1. trigonal SrBaLi₂N₂ (P3̄m1): r2SCAN+rVV10 (remark: without LO-TO splitting) top optical phonon 505 cm⁻¹
2. rhombohedral SnCaSe₂ (R3̄m): DFT (r2SCAN) (remark: without LO-TO splitting) top optical phonon 204 cm⁻¹